r2SCAN meta-GGA run on trigonal ordered ZnGeTe0.25Se0.75 (#156) finished: formation enthalpy = 0.03 eV per atom
r2SCAN+D3(BJ)-ATM run on rhombohedral scandium monoxide (#166) finished: formation enthalpy = -3.16 eV per atom
HSE06 hybrid DFT run on FePd4Ni7 (P2/m) (remark: doubtful: it includes the strain energy of another functional's geometry) finished: formation enthalpy = -0.18 eV per atom
MACE-MPA-0 (machine-learned potential) run on orthorhombic CoGa2Ti (#63) finished: formation enthalpy = -0.42 eV per atom
LAK run on cubic Ca3Cl3P finished: formation enthalpy = -2.35 eV per atom
DFT (PBEsol) run on Zr2NbCo4Ge4 (Imm2) finished: formation enthalpy = -0.63 eV per atom
rMS-RPBEl run on triclinic ordered AgAlSTe0.5Se0.5 (#1) finished: formation enthalpy = -0.56 eV per atom
MACE-MPA-0 (machine-learned potential) run on SiGe5O12 (Cm) finished: formation enthalpy = -1.96 eV per atom